Calculated properties

Si substituting for Al at the coincidence interface of Al-terminated θ-CuAl2(001) with Ti(0001), one solute atom per 1.08 nm², matched at 3:15 surface cells, rotated by 15°, Ti strained by 0.1% and -3.6% by r²SCAN (remark: not checked against measurements; an idealized interface, with no sites tried inside the Ti; the partner has distorted; may depend strongly on the coverage; the host has moments that may be an artifact; the interface was relaxed in a higher electronic state; the fracture surfaces are metastable; the conductor would break within itself first) → energy to segregate from a substitutional site in bulk CuAl<sub>2</sub> to the Ti fracture surface (negative if bound) -0.71 eV
W-for-Cu substitution at the coincidence-site-lattice interface of θ-CuAl<sub>2</sub>(001) (Al-terminated) and TaN(0001) (WC-type, N-terminated), one solute atom per 1.08 nm², matched at 3:15 surface cells, rotated by 15°, TaN strained by 0.1% and -3.7% by r²SCAN (remark: not checked against measurements; an idealized interface, with no sites tried inside the TaN; the fracture surfaces are metastable; a lower, rearranged form isn't counted; may depend strongly on the coverage; the conductor would break within itself first) → free-surface segregation energy from a substitutional site in bulk CuAl<sub>2</sub> (negative if bound), solute on the CuAl<sub>2</sub> fracture surface -1.67 eV